Calculated properties

[SevenNet-l3i5 (machine-learned potential)] rhombohedral ordered Ge₂.₅Si₀.₅N₄ in R3̄m, No. 166: average volume per atom = 10.0 A^3/atom